Simulation summary

Within r²SCAN+rVV10, CsCl-type TlBr in Pm-3m is found to have a mean Bader charge (Tl) of 0.67 e and a mean Bader charge (Br) of -0.67 e.
Within r²SCAN, Sc8InS4 in I4/m, No. 87 is found to have a mean Bader charge (Sc) of 1.20 e, a mean Bader charge (In) of -2.10 e and a mean Bader charge (S) of -1.87 e.
Within r²SCAN, Ca4In2O in I41/amd, No. 141 is found to have a mean Bader charge (Ca) of 1.30 e, a mean Bader charge (In) of -1.82 e and a mean Bader charge (O) of -1.58 e.
Within r²SCAN, tantalum phosphide in I41md, No. 109 is found to have a mean Bader charge (Ta) of 1.33 e and a mean Bader charge (P) of -1.33 e.
SrYBS4 in P21/m was studied in r²SCAN, where its mean Bader charge (Sr) equals 1.58 e, its mean Bader charge (Y) equals 2.04 e, its mean Bader charge (B) equals 1.62 e and its mean Bader charge (S) equals -1.31 e.
Within r²SCAN, Ca2Ir4InSn3 in P-4m2 is found to have a mean Bader charge (Ca) of 1.47 e, a mean Bader charge (Ir) of -1.27 e, a mean Bader charge (In) of 0.58 e and a mean Bader charge (Sn) of 0.51 e.
Within r²SCAN, Hf5NiSb3 in P63/mcm, No. 193 is found to have a mean Bader charge (Hf) of 1.21 e, a mean Bader charge (Ni) of -1.43 e and a mean Bader charge (Sb) of -1.54 e.
Mg4RhAu3 in P4/mmm was studied in r²SCAN, where its mean Bader charge (Mg) equals 1.61 e, its mean Bader charge (Rh) equals -1.76 e and its mean Bader charge (Au) equals -1.56 e.
CaGa4 in C2/m, No. 12 was studied in r²SCAN, where its mean Bader charge (Ca) equals 1.41 e and its mean Bader charge (Ga) equals -0.35 e.
LiHfF5 in C2/c, No. 15 was studied in r²SCAN, where its mean Bader charge (Li) equals 0.92 e, its mean Bader charge (Hf) equals 2.93 e and its mean Bader charge (F) equals -0.77 e.
Within r²SCAN, CeRhGe in Pnma, No. 62 is found to have a mean Bader charge (Ce) of 1.32 e, a mean Bader charge (Rh) of -0.90 e and a mean Bader charge (Ge) of -0.42 e.
Within r²SCAN, 6H-SrIrO3 is found to have a mean Bader charge (Sr) of 1.64 e, a mean Bader charge (Ir) of 1.69 e and a mean Bader charge (O) of -1.11 e.